Computed values

Sr6In2O (space group Fm-3m, #225), +1% [111] uniaxial strain, lateral dimensions fixed / DFT (PBEsol) / density of states N(E) averaged over approximately E_F ± 0.2 eV: 1.209 states/eV per atom / E(ε) − E(0): 0.579 meV/atom / uniaxial stress (tension positive): 0.569 GPa
C6H2F4O2 (space group P21/c), +3% biaxial strain in the (010) plane / PET-MAD-S 1.6+D3(BJ) (machine-learned potential) / frequency of the lowest Γ-point optical mode (negative values denote imaginary frequencies): 40.65 cm⁻¹